{"compound": "reaction Ru(hfac)2(CO)2* → Ru(CF3C(O)CC(CF3)O)(hfac)(CO)2* + H* on Ru(0001) precovered with 0.6 hfac per nm²", "system": "1.59 nm² cell, hfac: hexafluoroacetylacetonate", "method": "RPBE//rev-vdW-DF2", "remark": "any barrier to entering the layer is left out", "transition-state energy relative to the gas-phase reactant [eV]": 2.69}
{"compound": "the reaction Mo(CH2CHCH2)Cp(CO)2* → Mo(CH2CHCH2)(CO)2* + (Cp)* on Mo(321) precovered with 10.8 NH per nm²", "system": "1.67 nm² cell", "method": "optB88-vdW//rev-vdW-DF2", "remark": "the same calculation in rev-vdW-DF2 missed its lab check on clean surfaces' barriers; the path may rise further; only an estimate, as no saddle converged", "transition-state energy relative to the gas-phase reactant [eV]": 1.02}